Rb5Np2F12 [P-1] by r2SCAN+U → states at the Fermi level per eV per atom of its element (Np 6d) 0.037, states at the Fermi level per eV per atom of its element (Np 5f) 4.29, states at the Fermi level per eV per atom of its element (F 2p) 0.043
Mn24Al5 [I-43m] by r2SCAN → bulk modulus 74 GPa
La3Rh2Ga4 [C2/m] by r2SCAN → reflectance (450 nm) 49 %, reflectance (550 nm) 52 %, reflectance (633 nm) 55 %, reflectance (650 nm) 56 %
Mg14NbZn [P-6m2] by r2SCAN → states at the Fermi level 0.42 per eV per atom